Task: estimate the PBEsol on r2SCAN geometries result for interstitial F (2.3 Å into the electrode from the electrode's outer plane; nearest its centre are F at 0.0 Å, Ti at 2.2 Å and Ti at 2.2 Å) in a stack of monoclinic HfO2(010) between TiN(001) electrodes (remark: atoms' shifts narrowly missed their lab check; one small model of the interface; the stack has a lower, rebuilt form; includes a wider rearrangement of the stack; atoms move off their sites).
Answer: defect-induced Ti 2p BE shift without final-state effects (mean of 2 atoms 2.2 Å from the defect center) -0.14 eV, defect-induced Ti 2p BE shift without final-state effects (mean of 2 atoms 2.3 Å from the defect center) -0.05 eV, initial-state Ti 2p BE with the defect minus that without it, for one atom 2.4 Å from the defect center -0.25 eV, initial-state N 1s BE with the defect minus that without it, for one atom 2.4 Å from the defect center 0.69 eV, defect-induced N 1s core-level binding energy shift (initial-state approximation, single atom at 2.8 Å from the defect centre, lower-valued of 2 groups there) -0.04 eV and initial-state contribution to the defect-induced N 1s binding-energy shift ΔEB, averaged over 2 atoms 2.8 Å from the defect center (algebraically higher of 2 distinct shifts at that distance) 0.07 eV